Computed values

SnHf$_{2}$ (space group #62)
functional: r2SCAN meta-GGA
surface energy γ of the lowest-energy face in its most stable termination: 1.52 J/m^2
work function of the most stable termination of the lowest-energy surface: 4.24 eV

Zr4RhGa (space group I422)
functional: r2SCAN meta-GGA
surface energy γ of the lowest-energy face in its most stable termination: 1.72 J/m^2
work function of the most stable termination of the lowest-energy surface: 3.76 eV